DFT results

With r2SCAN+rVV10 shifted to the HSE06 gap, we obtain for PtSeBr2 in P-1 an α at 589 nm (direct transitions only) of 8.5 per μm. With r2SCAN+rVV10 shifted to the HSE06 gap, we obtain for K4As3 in Cmcm an α at 589 nm (direct transitions only) of 6.3 per μm. With r2SCAN shifted to the HSE06 gap + spin-orbit coupling, we obtain for AuN2Te in P-1 an α at 589 nm (direct transitions only) of 22 per μm. With r2SCAN+rVV10 shifted to the HSE06 gap, we obtain for Ba2LaZnSe5 in Cmc21 an α at 589 nm (direct transitions only) of 18 per μm. With r2SCAN+rVV10 shifted to the HSE06 gap, we obtain for NaICl3 in C2/m an α at 589 nm (direct transitions only) of 2.4 per μm. Calculations on NiPd2F9 in P321 with r2SCAN+U shifted to the HSE06 gap yield an α at 589 nm (direct transitions only) of 20 per μm. With r2SCAN+rVV10 shifted to the HSE06 gap, we obtain for BaGaAs in Cm an α at 589 nm (direct transitions only) of 37 per μm. With r2SCAN+rVV10 shifted to the HSE06 gap, we obtain for Sr2GaAsTe5 in Cmc21 an α at 589 nm (direct transitions only) of 31 per μm. Calculations on Li5Cu3O6 in P1 with r2SCAN shifted to the HSE06 gap yield an α at 589 nm (direct transitions only) of 24 per μm. With r2SCAN shifted to the HSE06 gap, we obtain for Rb2CuBrF6 in I4/mmm an α at 589 nm (direct transitions only) of 40 per μm. Calculations on YbTaF7 in P21/m with r2SCAN shifted to the HSE06 gap yield an α at 589 nm (direct transitions only) of 0.00 per μm and an ideal PCE at 0.5 μm absorber thickness (direct transitions only) of 13.3 %. Calculations on Cs3Ge2Br3Cl4 in Imm2 with r2SCAN+rVV10 shifted to the HSE06 gap yield an α at 589 nm (direct transitions only) of 4.5 per μm and an ideal PCE at 0.5 μm absorber thickness (direct transitions only) of 27.7 %. Calculations on C28H16N4O2S2 in P-1 with r2SCAN+rVV10 shifted to the HSE06 gap yield an α at 589 nm (direct transitions only) of 19 per μm. Calculations on NaLi2Cu2O4 in C2/m with r2SCAN shifted to the HSE06 gap yield an α at 589 nm (direct transitions only) of 17 per μm. With r2SCAN shifted to the HSE06 gap, we obtain for RbPd(SO4)2 in P-1 an α at 589 nm (direct transitions only) of 22 per μm. With r2SCAN+U shifted to the HSE06 gap, we obtain for Fe3Pa(BO3)4 in P1 an α at 589 nm (direct transitions only) of 8.9 per μm.